amorphous InGaZnO4 (a-InGaZnO4), Zn atom (bonded to 4 O; 3.00 Å from the defect) at an O vacancy holding one H (charge +1; as H on metal; the missing O was bonded to 3 In and 1 Zn; nearest metals Zn at 2.1 Å, In at 2.1 Å, In at 2.6 Å, In at 2.8 Å and Ga at 3.0 Å) | DFT-r2SCAN (remark: not checked against measurements; a learned potential made the glass; the structure isn't a minimum in HSE06; without the cell's charged background, about 0.2 eV higher per unit of positive charge; with the core hole its sign may differ) | initial-state Zn 1s binding-energy shift (relative to its element's mean in the defect-free film): 0.42 eV | initial-state Zn 1s binding-energy shift (relative to the same atom without the defect): 0.03 eV